r²SCAN run on RuCuAl3 (I4mm), (110) surface, 8.8 Å film finished: E_surf = 1.4 J m-2
r²SCAN+D3(BJ)-ATM run on rhombohedral MoW4S10 (R3m, No. 160), neutral vacant tungsten site (Vac_W) (site 4 of 4), 45-atom cell, from the pure elements finished: ΔE_f = 6.1 eV
MACE-MPA-0 (machine-learned potential) run on K2PbGe2Se4 (C2/m) finished: elastic Debye temperature θ_D = 139.7 K
GAM run on triclinic VAg2AsO6 (P-1, No. 2), germanium replacing arsenic (Ge_As), 1 in 4 (remark: doubtful: it includes the strain energy of another functional's geometry) finished: ΔE_sub = 0.6 eV